At the HSE06 on r2SCAN geometries level, diamond (Fd-3m) with As on 0.781% of the C sites (1.4×10²¹ cm⁻³) (periodic array of neutral dopants, at the undoped r2SCAN lattice, no spin-orbit coupling) (remark: not checked against measurements) shows a band-unfolding weight on the Fermi surface of 56 %, a fraction of the band's weight on arsenic at the Fermi surface of 10 % and a projection of the pristine host band onto the atom the dopant replaces, at the Fermi surface of 0.8 %. At the DFT-r2SCAN level, c-BN:C (F-43m) with C_N on 6.25% of N sites, 5.3×10²¹ cm⁻³ (periodically repeated neutral dopants, lattice constants fixed at the undoped r2SCAN values, no SOC) (remark: not checked against measurements) shows a band-unfolding weight on the Fermi surface of 65 %, a fraction of the band's weight on carbon at the Fermi surface of 18 % and a projection of the pristine host band onto the atom the dopant replaces, at the Fermi surface of 5.2 %. At the DFT-r2SCAN level, chlorine-doped CdTe (F-43m) with a dopant concentration of 9.0×10²⁰ atoms/cm³ (6.25% of the tellurium replaced) (periodically arranged neutral impurities, cell dimensions from r2SCAN+rVV10 for the undoped crystal, no spin-orbit interaction) (remark: not checked against measurements) shows a band-unfolding weight on the Fermi surface of 64 %, a fraction of the band's weight on chlorine at the Fermi surface of 4.3 % and a projection of the pristine host band onto the atom the dopant replaces, at the Fermi surface of 2.8 %. At the DFT-r2SCAN level, AlP (F-43m) with a substitutional cadmium concentration of 1.5×10²¹ cm⁻³ (6.25% of the aluminum sublattice) (periodically repeated neutral dopants, lattice constants fixed at the undoped r2SCAN values, no SOC) (remark: not checked against measurements) shows a band-unfolding weight on the Fermi surface of 58 %, a fraction of the band's weight on cadmium at the Fermi surface of 8.6 % and a projection of the pristine host band onto the atom the dopant replaces, at the Fermi surface of 1.1 %.